DFT results

Q: What does r2SCAN with HSE06 band edges give for a Cr_Si center in α-quartz silicon(IV) oxide (under the most favourable growth conditions for the dopant, Δμ_Cr = -4.49 eV and Δμ_Si = -6.86 eV relative to the elemental phases) (remark: not checked against measurements)?
A: The ΔEf(q = +1) with the Fermi energy at the VBM is -0.73 eV, the ΔEf(q = 0) with the Fermi energy at the VBM is 1.40 eV, the ΔEf(q = -1) with the Fermi energy at the VBM is 6.49 eV and the formation energy with the Fermi level at midgap is 1.40 eV.

Q: What does hybrid DFT (HSE06) give for a Fe_i center in 4H-carborundum (μi = μi(pure element) for every species) (remark: a lower state may be missing; a hybrid suits this metal reservoir poorly; not checked against measurements)?
A: The ΔEf(q = -2) with the Fermi energy at the VBM is 10.96 eV.

Q: What does r2SCAN with HSE06 band edges give for a Ce_Zr center in hafnium zirconate [No. 4] (ordered alloy, under the most favorable growth conditions for the defect, Δμ_Ce = -8.97 eV and Δμ_Zr = -9.04 eV relative to the elemental phases) (remark: the defect may not keep this charge in a larger cell; not checked against measurements)?
A: The ΔEf(q = -2) with the Fermi energy at the VBM is 10.15 eV.

Q: What does r2SCAN+rVV10 with HSE06 band edges + a hydrogenic model with r2SCAN's band mass give for Al on Sn's site in α-SnO [P4/nmm] (in the growth that favours it most, with chemical potentials relative to the elements of -4.02 eV for Al and 0 eV for Sn) (remark: an unsure finite-size correction; not checked against measurements)?
A: The ΔEf(q = 0) with the Fermi energy at the VBM is 2.31 eV.

Q: What does r2SCAN+rVV10 with HSE06 band edges give for a Ta_i center in 2H-tungsten(IV) sulfide (at the chemical-potential limit giving the lowest formation energy, Δμ(Ta) = -1.08 eV (elemental reference)) (remark: a lower state may be missing; not converged with the cell's size; not checked against measurements)?
A: The ΔEf(q = +1) with the Fermi energy at the VBM is 5.11 eV.

Task: estimate the r2SCAN with HSE06 band edges result for a La_Ba center in tetragonal perovskite barium metatitanate (under the most favourable growth conditions for the dopant, Δμ_La = -2.74 eV and Δμ_Ba = -1.7 eV relative to the elemental phases) (remark: the perfect host is probably unstable at 0 K; not checked against measurements).
Answer: ΔEf(q = +1) with the Fermi energy at the VBM -3.24 eV and formation energy with the Fermi level at midgap -1.58 eV

Task: estimate the r2SCAN with HSE06 band edges + a polaron self-interaction correction result for Ag on Zn's site in wurtzite ZnO [P63mc] (in the growth that favours it most, with chemical potentials relative to the elements of 0 eV for Ag and -2.18 eV for Zn) (remark: not checked against measurements).
Answer: ΔEf(q = 0) with the Fermi energy at the VBM 2.09 eV and formation energy with the Fermi level at midgap 2.09 eV

Q: What does r2SCAN+rVV10 with HSE06 band edges give for Cr on Al's site in AlSb [F-43m] (in the growth that favours it most, with chemical potentials relative to the elements of -0.13 eV for Cr and -0.31 eV for Al) (remark: not checked against measurements)?
A: The ΔEf(q = +1) with the Fermi energy at the VBM is 1.35 eV, the ΔEf(q = 0) with the Fermi energy at the VBM is 1.64 eV, the ΔEf(q = -1) with the Fermi energy at the VBM is 2.46 eV, the ΔEf(q = -2) with the Fermi energy at the VBM is 3.91 eV and the formation energy with the Fermi level at midgap is 1.58 eV.

Q: What does r2SCAN with HSE06 band edges give for As on Ga's site in wurtzite GaN [P63mc] (in the growth that favours it most, with chemical potentials relative to the elements of -0.63 eV for As and -0.27 eV for Ga) (remark: not checked against measurements)?
A: The ΔEf(q = +2) with the Fermi energy at the VBM is -0.42 eV and the formation energy with the Fermi level at midgap is 2.79 eV.

Task: estimate the r2SCAN with HSE06 band edges result for a Ge_As center in B3 aluminium arsenide (under the most favourable growth conditions for the dopant, Δμ_Ge = 0 eV and Δμ_As = -1.25 eV relative to the elemental phases) (remark: not checked against measurements).
Answer: ΔEf(q = +1) with the Fermi energy at the VBM 0.90 eV, ΔEf(q = -1) with the Fermi energy at the VBM 1.62 eV and formation energy with the Fermi level at midgap 0.57 eV

Task: estimate the r2SCAN+rVV10 with HSE06 band edges result for a Ru_Zn center in sphalerite zinc telluride (under the most favourable growth conditions for the dopant, Δμ_Ru = 0 eV and Δμ_Zn = -0.45 eV relative to the elemental phases) (remark: not checked against measurements).
Answer: ΔEf(q = +2) with the Fermi energy at the VBM 1.61 eV, ΔEf(q = +1) with the Fermi energy at the VBM 1.80 eV, ΔEf(q = 0) with the Fermi energy at the VBM 2.48 eV, ΔEf(q = -1) with the Fermi energy at the VBM 3.62 eV, ΔEf(q = -2) with the Fermi energy at the VBM 6.15 eV and formation energy with the Fermi level at midgap 2.46 eV

Task: estimate the r2SCAN with HSE06 band edges + a polaron self-interaction correction result for a Sc_Hf center in o-hafnium(IV) oxide [No. 29] (under the most favourable growth conditions for the dopant, Δμ_Sc = -8.01 eV and Δμ_Hf = -9.15 eV relative to the elemental phases) (remark: not checked against measurements).
Answer: ΔEf(q = 0) with the Fermi energy at the VBM 1.63 eV

Q: What does r2SCAN with HSE06 band edges give for Se on C's site in C [Fd-3m] (in the growth that favours it most, with chemical potentials relative to the elements of 0 eV for Se and 0.12 eV for C) (remark: not converged with the cell's size; an unsure finite-size correction; not checked against measurements)?
A: The ΔEf(q = +2) with the Fermi energy at the VBM is 8.04 eV and the formation energy with the Fermi level at midgap is 13.34 eV.

Task: estimate the hybrid DFT (HSE06) result for a Mo_Si center in sinoite (disilicon dinitride oxide) (μi = μi(pure element) for every species) (remark: a hybrid suits this metal reservoir poorly; not checked against measurements).
Answer: ΔEf(q = -2) with the Fermi energy at the VBM 14.90 eV and ΔEf(q = -3) with the Fermi energy at the VBM 20.71 eV

Q: What does r2SCAN with HSE06 band edges give for a Ru_In center in bixbyite diindium trioxide [No. 206] (at the 8a Wyckoff position, CN = 6 (O), d_avg = 2.18 Å, growth conditions most favourable for incorporation, Δμ(Ru) = 0 eV, Δμ(In) = -1.94 eV, zero = pure element) (remark: the defect may not keep this charge in a larger cell; not checked against measurements)?
A: The ΔEf(q = +3) with the Fermi energy at the VBM is -2.99 eV.

Task: estimate the r2SCAN with HSE06 band edges result for an As_i center in rock-salt magnesium monoxide (at the chemical-potential limit giving the lowest formation energy, Δμ(As) = 0 eV (elemental reference)) (remark: a lower state may be missing; an unsure finite-size correction; not checked against measurements).
Answer: ΔEf(q = +4) with the Fermi energy at the VBM 1.48 eV, ΔEf(q = +3) with the Fermi energy at the VBM 1.42 eV and formation energy with the Fermi level at midgap 11.22 eV

Task: estimate the hybrid DFT (HSE06) result for a Pd_Si center in alpha-trisilicon tetranitride (Wyckoff 6c, CN = 4 (N), d_avg = 1.74 Å, μi = μi(elemental phase)) (remark: a hybrid suits this metal reservoir poorly; not checked against measurements).
Answer: ΔEf(q = -3) with the Fermi energy at the VBM 18.24 eV and ΔEf(q = -4) with the Fermi energy at the VBM 22.84 eV

Q: What does r2SCAN with HSE06 band edges give for a W_i center in beta-gallium sesquioxide (at the chemical-potential limit giving the lowest formation energy, Δμ(W) = 0 eV (elemental reference)) (remark: a lower state may be missing; not checked against measurements)?
A: The ΔEf(q = +2) with the Fermi energy at the VBM is -0.59 eV.

Task: estimate the hybrid DFT (HSE06) result for a Ta_i center in boron nitride [No. 216] (μi = μi(pure element) for every species) (remark: a lower state may be missing; a hybrid suits this metal reservoir poorly; not checked against measurements).
Answer: ΔEf(q = +3) with the Fermi energy at the VBM 12.76 eV

Task: estimate the r2SCAN with HSE06 band edges result for Si on Y's site in cubic Y2O3 [Ia-3] (on the 24d site with 6 O neighbours at a mean 2.28 Å, in the growth that favours it most, with chemical potentials relative to the elements of 0 eV for Si and -2.27 eV for Y) (remark: not checked against measurements).
Answer: ΔEf(q = +1) with the Fermi energy at the VBM -1.57 eV and formation energy with the Fermi level at midgap 1.26 eV

Q: What does r2SCAN+rVV10 with HSE06 band edges give for a Sr_Ge center in α-germanium(II) telluride [No. 160] (under the most favourable growth conditions for the dopant, Δμ_Sr = -3.96 eV and Δμ_Ge = 0 eV relative to the elemental phases) (remark: not checked against measurements)?
A: The ΔEf(q = 0) with the Fermi energy at the VBM is 0.91 eV and the formation energy with the Fermi level at midgap is 0.91 eV.

Task: estimate the r2SCAN with HSE06 band edges result for a F_i center in orthorhombic tritantalum pentanitride (μ_F = -3.83 eV referenced to elemental F) (remark: a lower state may be missing; the guest may have taken a host atom's site; not checked against measurements).
Answer: ΔEf(q = +3) with the Fermi energy at the VBM -1.00 eV, ΔEf(q = +1) with the Fermi energy at the VBM 0.63 eV and formation energy with the Fermi level at midgap 1.76 eV

Q: What does r2SCAN with HSE06 band edges give for a Ru_Ti center in lead zirconate titanate 50/50 [No. 160] (under the most favourable growth conditions for the dopant, Δμ_Ru = 0 eV and Δμ_Ti = -6.58 eV relative to the elemental phases) (remark: not checked against measurements)?
A: The ΔEf(q = -2) with the Fermi energy at the VBM is 5.50 eV, the ΔEf(q = -3) with the Fermi energy at the VBM is 10.11 eV, the ΔEf(q = -4) with the Fermi energy at the VBM is 13.32 eV and the formation energy with the Fermi level at midgap is 0.46 eV.

Task: estimate the r2SCAN with HSE06 band edges result for a Ga_In center in wurtzite indium mononitride [No. 186] (μ_Ga − μ_Ga(elemental) = -1.1 eV, μ_In − μ_In(elemental) = 0 eV) (remark: an unsure finite-size correction; not checked against measurements).
Answer: ΔEf(q = 0) with the Fermi energy at the VBM 0.32 eV and formation energy with the Fermi level at midgap 0.32 eV

Q: What does r2SCAN with HSE06 band edges give for an As_Si center in β-moly disilicide [No. 180] (under the most favourable growth conditions for the dopant, Δμ_As = -0.02 eV and Δμ_Si = -0.28 eV relative to the elemental phases) (remark: an unsure finite-size correction; not checked against measurements)?
A: The ΔEf(q = +1) with the Fermi energy at the VBM is 1.10 eV and the formation energy with the Fermi level at midgap is 1.36 eV.

Q: What does r2SCAN+rVV10 with HSE06 band edges give for an Al_i center in zinc-blende indium monoantimonide (at the chemical-potential limit giving the lowest formation energy, Δμ(Al) = -0.07 eV (elemental reference)) (remark: an unsure finite-size correction; a lower state may be missing; not checked against measurements)?
A: The ΔEf(q = +1) with the Fermi energy at the VBM is 1.43 eV and the formation energy with the Fermi level at midgap is 1.61 eV.

Q: What does r2SCAN with HSE06 band edges + a polaron self-interaction correction give for a Mg_B center in Al7BN8 [No. 8] (ordered alloy, under the most favorable growth conditions for the defect, Δμ_Mg = -0.85 eV and Δμ_B = -1.72 eV relative to the elemental phases) (remark: the host itself is unstable; the chemical potentials are unsure; not converged with the cell's size; not checked against measurements)?
A: The ΔEf(q = 0) with the Fermi energy at the VBM is -0.54 eV.

Q: What does r2SCAN with HSE06 band edges give for a B_O center in monoclinic zirconium(IV) oxide [No. 14] (at the 4e position with 3 Zr and 1 O nearest neighbours, average bond length 2.21 Å, under the growth conditions giving the lowest formation energy, Δμ(B) = -1.4 eV, Δμ(O) = -5.42 eV vs. the elemental references) (remark: not checked against measurements)?
A: The ΔEf(q = +4) with the Fermi energy at the VBM is -9.94 eV, the ΔEf(q = +3) with the Fermi energy at the VBM is -6.92 eV, the ΔEf(q = +2) with the Fermi energy at the VBM is -3.19 eV, the ΔEf(q = +1) with the Fermi energy at the VBM is 0.29 eV, the ΔEf(q = 0) with the Fermi energy at the VBM is 4.59 eV and the ΔEf(q = -1) with the Fermi energy at the VBM is 8.94 eV.

Q: What does r2SCAN with HSE06 band edges give for a Cl_i center in anatase (titanium(IV) oxide) (at the chemical-potential limit giving the lowest formation energy, Δμ(Cl) = -1.2 eV (elemental reference)) (remark: a lower state may be missing; not checked against measurements)?
A: The ΔEf(q = +3) with the Fermi energy at the VBM is -0.49 eV, the ΔEf(q = +2) with the Fermi energy at the VBM is 1.75 eV, the ΔEf(q = +1) with the Fermi energy at the VBM is 2.94 eV, the ΔEf(q = 0) with the Fermi energy at the VBM is 5.26 eV, the ΔEf(q = -1) with the Fermi energy at the VBM is 7.36 eV and the formation energy with the Fermi level at midgap is 4.75 eV.

Q: What does r2SCAN with HSE06 band edges give for a H_i center in ceria (ceric oxide) [No. 225] (at the chemical-potential limit giving the lowest formation energy, Δμ(H) = -0.71 eV (elemental reference)) (remark: not checked against measurements)?
A: The ΔEf(q = +1) with the Fermi energy at the VBM is -1.25 eV, the ΔEf(q = -1) with the Fermi energy at the VBM is 5.18 eV and the formation energy with the Fermi level at midgap is 0.56 eV.

Task: estimate the r2SCAN with HSE06 band edges result for an In_Cu center in cuprite (red copper oxide) (under the most favourable growth conditions for the dopant, Δμ_In = -2.28 eV and Δμ_Cu = 0 eV relative to the elemental phases) (remark: not converged with the cell's size; not checked against measurements).
Answer: ΔEf(q = +2) with the Fermi energy at the VBM 1.60 eV, ΔEf(q = +1) with the Fermi energy at the VBM 1.80 eV, ΔEf(q = 0) with the Fermi energy at the VBM 2.55 eV and formation energy with the Fermi level at midgap 2.55 eV

Q: What does r2SCAN with HSE06 band edges give for a P_S center in zinc-blende cadmium monosulfide [No. 216] (under the most favourable growth conditions for the dopant, Δμ_P = -0.27 eV and Δμ_S = -1.54 eV relative to the elemental phases) (remark: the defect may not keep this charge in a larger cell; an unsure finite-size correction; not checked against measurements)?
A: The ΔEf(q = +3) with the Fermi energy at the VBM is 0.78 eV.